Q: What does optB88-vdW give for Pt3Hg in Pm-3m, cubic?
A: The mean atomic volume is 17 A^3/atom.

Q: What does DFT-LDA give for Cu2MnSnS4 in Fmm2?
A: The mean atomic volume is 19 A^3/atom.

Q: What does r2SCAN meta-GGA give for Li2NaPb in Fm-3m?
A: The mean atomic volume is 21 A^3/atom.

Task: estimate the DFT (PBEsol) result for Cd6ZnHg3Se2Te8 in C2, monoclinic.
Answer: mean atomic volume 32 A^3/atom